DFT results

Task: estimate the r2SCAN+rVV10 with dielectric-dependent hybrid r2SCAN band edges result for zinc telluride (110) on an AlInAs<sub>2</sub> (112) [zincblende (110)] substrate, fit 2 (remark: not checked against measurements).
Answer: valence band discontinuity ΔE<sub>v</sub> (positive if higher in ZnTe) -0.04 eV and conduction band discontinuity ΔE<sub>c</sub> (positive if higher in ZnTe) 0.67 eV